First-principles data

* the aqueous cleavage of the Sn-O bond of Sn(OH)3-OSn(OH)2CH3 (a cluster model of a tin-oxo resist) by water, 3 further explicit waters, in pure water, hydrolysis: ωB97M-V/SMD//B3LYP-D4 (remark: this method missed its lab check; includes the metal's uptake of water; the metal may hold too few waters; forms with a further bridge, which can be much lower, were left out) relative electronic energy of the pre-reactive complex (separated reactants set to zero) -123.9 kJ/mol, ΔE‡ for Sn–O cleavage relative to separated reactants -84.4 kJ/mol, electronic energy ΔE of the product complex referenced to the free reactants -86.9 kJ/mol
* HOCl oxidation of the Si–H bond of the Si model cluster Si(SiH3)3–H in water, microsolvated by 3 additional waters, 1 mol/L etchant, concerted oxidation: ωB97M-V/SMD//B3LYP-D4 (remark: this method missed its lab check) relative electronic energy of the pre-reactive complex (separated reactants set to zero) -25.0 kJ/mol, electronic energy of the transition state relative to the separated reactants (Si-O forms, H-O forms, Si-H breaks, O-Cl breaks and 2 H transfers) 101.5 kJ/mol, electronic energy ΔE of the product complex referenced to the free reactants -375.1 kJ/mol
* the aqueous cleavage of the Ge-Si bond of Ge(SiH3)F2-SiH3 (a cluster model of SiGe) by OH⁻, 3 further explicit waters, etchant at 1 mol/L, associative path: ωB97M-V/SMD//B3LYP-D4 (remark: this method missed its lab check) relative electronic energy of the pre-reactive complex (separated reactants set to zero) -46.6 kJ/mol, ΔE_elec of the intermediate (adduct) vs. separated reactants -122.4 kJ/mol, electronic energy ΔEel of the second TS (H transfer with rupture of the Ge–Si bond) referenced to the infinitely separated reactants 25.5 kJ/mol, electronic energy ΔE of the product complex referenced to the free reactants -148.7 kJ/mol
* Si-Si cleavage step of a-Si etching by aqueous HF2⁻ (modeled at SiH2-SiH2 in the ring cluster SiH2(SiH2)4), associative pathway, 3 additional explicit waters, etchant concentration 1 mol/L: ωB97M-V/SMD//B3LYP-D4 (remark: this method missed its lab check) relative electronic energy of the pre-reactive complex (separated reactants set to zero) -28.6 kJ/mol, E_elec rel. to isolated reactants (TS1, Si-F formation, 2 × H transfer) 6.3 kJ/mol, electronic energy of the first intermediate (adduct) relative to the separated reactants -8.7 kJ/mol, electronic energy of the post-cleavage intermediate Int2 (new ligand on the central atom) relative to the separated-reactant asymptote 21.8 kJ/mol, electronic energy ΔE of the product complex referenced to the free reactants -131.9 kJ/mol